DFT results

HSE06 on r²SCAN geometries predicts that a Ga atom (bonded to 4 O; 3.34 Å from the defect) at interstitial H (charge +1; as a hydroxyl; nearest metals In at 2.6 Å, Zn at 2.7 Å, Zn at 2.7 Å, Zn at 2.7 Å and Ga at 3.3 Å) in low-density amorphous InGaZnO4 (5.24 g/cm³) (remark: such values missed their lab check; a learned potential made the glass) has a ⁷¹Ga NMR quadrupolar coupling parameter C_Q of 14.2 MHz.

r²SCAN with semicore states gives a Ga atom (bonded to 4 O at 1.84 to 1.87 Å) in amorphous indium gallium oxide with an atomic In:Ga ratio of 1:5 (defect-free, melt-quenched sample 1) (remark: such values missed their lab check; a learned potential made the glass) a ⁷¹Ga NMR quadrupolar coupling parameter C_Q of -20.3 MHz.

r2SCAN meta-GGA predicts that a Ga atom (bonded to 5 O; 2.85 Å from the defect) at interstitial H (charge -1; as H on metal; nearest metals Zn at 1.6 Å, Zn at 1.7 Å, In at 2.6 Å, Ga at 2.9 Å and Zn at 3.2 Å) in amorphous In-Ga-Zn-O (In:Ga:Zn = 2:1:1) (remark: such values missed their lab check; a learned potential made the glass; usually not the lowest form at this charge; includes a lasting rearrangement of the glass) has a ⁷¹Ga NMR quadrupolar coupling parameter C_Q of 23.4 MHz and an EFG tensor asymmetry of 0.20.

LAK on r²SCAN geometries gives a Ga atom (with a share of the trapped electrons; neighbours O at 1.87, 1.87 and 1.89 Å; nearest metal In at 2.49 Å; 1.61 Å from the defect) at an O vacancy (charge 0; the missing O was bonded to 1 In and 2 Ga; nearest metals Ga at 1.6 Å, Ga at 1.8 Å, In at 2.2 Å, Ga at 3.2 Å and Ga at 3.5 Å) in amorphous In-Ga oxide (In:Ga = 1:2) (remark: such values missed their lab check; a learned potential made the glass; the sign means little, as η is near 1) a ⁷¹Ga NMR quadrupolar coupling parameter C_Q of -17.3 MHz and an EFG tensor asymmetry of 0.98.

LAK on r²SCAN geometries predicts that a Ga atom (bonded to 4 O at 1.87 to 1.91 Å) in amorphous Ga2O3 (defect-free, quenched sample 3) (remark: such values missed their lab check; a learned potential made the glass) has a ⁷¹Ga NMR quadrupolar coupling parameter C_Q of 12.8 MHz.

HSE06 on r²SCAN geometries predicts that a Ga atom (bonded to 5 O at 1.82 to 2.01 Å) in amorphous In-Ga-Zn-O (In:Ga:Zn = 1:3:2) (defect-free, melt-quenched sample 3) (remark: such values missed their lab check; a learned potential made the glass) has a ⁷¹Ga NMR quadrupolar coupling parameter C_Q of -17.6 MHz.

r²SCAN with semicore states gives a Ga atom (bonded to 4 O at 1.82 to 1.87 Å) (the 3rd highest in coupling of 3 such) in amorphous In-Ga-Zn-O (In:Ga:Zn = 1:1:4) (defect-free, melt-quenched sample 2) (remark: such values missed their lab check; a learned potential made the glass) a ⁷¹Ga NMR quadrupolar coupling parameter C_Q of 10.9 MHz.

r2SCAN meta-GGA gives a Ga atom (bonded to 4 O; 3.91 Å from the defect) at interstitial H (charge +1; as a hydroxyl; nearest metals Zn at 2.3 Å, Zn at 2.4 Å, In at 2.6 Å, In at 2.6 Å and In at 2.8 Å) in amorphous In-Ga-Zn oxide (In:Ga:Zn = 3:1:2) (remark: such values missed their lab check; a learned potential made the glass) a ⁷¹Ga NMR quadrupolar coupling parameter C_Q of -19.2 MHz and an EFG tensor asymmetry of 0.75.